Computed values

Crystal	Symmetry	Functional	Result	experiment
K2W3Mo3Te6	P21/m	r2SCAN+rVV10	density 5.29 g/cc; decomposition energy ΔEd (compound minus competing phases) 101 meV atom⁻¹; cohesive energy 4.67 eV/atom	-
tetragonal cerium orthophosphate	I4₁/a	r2SCAN+U	density 5.37 g/cc; decomposition energy ΔEd (compound minus competing phases) 55 meV atom⁻¹	CePO4 (P21/c): density = 5.22 g/cm³ (298 K)
orthorhombic WAl₂	Cmcm	GGA-PBE	density 8.61 g/cc; cohesive energy 5.18 eV/atom; DOS at EF 0.27 per eV per atom	-
tetragonal KI₂	I4/mmm	r2SCAN+rVV10	density 3.71 g/cc; decomposition energy ΔEd (compound minus competing phases) 38 meV atom⁻¹; cohesive energy 2.38 eV/atom	-
orthorhombic TbIrGe₂	Immm	r²SCAN	density 10.86 g/cc; decomposition energy ΔEd (compound minus competing phases) -32 meV atom⁻¹; DOS at EF 0.28 per eV per atom	-
orthorhombic RbNaZrF₆	Cmcm	r²SCAN	density 3.42 g/cc; decomposition energy ΔEd (compound minus competing phases) 43 meV atom⁻¹; cohesive energy 5.04 eV/atom	-
trigonal Mg₂Cd₃S₅	P3m1	r2SCAN+rVV10	density 3.78 g/cc; cohesive energy 3.42 eV/atom	-
orthorhombic NaNbB₂O₆	Pna2₁	r²SCAN	density 3.05 g/cc; decomposition energy ΔEd (compound minus competing phases) 36 meV atom⁻¹; cohesive energy 6.33 eV/atom	-